Simulation summary

Task: estimate the rev-vdW-DF2 result for carbon adatom on oxygen-precovered ruthenium (0001) (9.8 × 10¹⁴ O atoms/cm²) (1.02 nm² surface supercell) (remark: this method missed its lab check on clean surfaces).
Answer: formation energy referenced to gas-phase CH$_4$ and H$_2$ 2.44 eV and adsorption energy penalty vs. the clean surface (positive = weaker binding) 1.33 eV